First-principles data

* Al2MgSeS3 [Cm]: HSE06 average distance from Se to its 3 nearest neighbors 2.450 Å, average distance from S to its 3 nearest neighbors 2.329 Å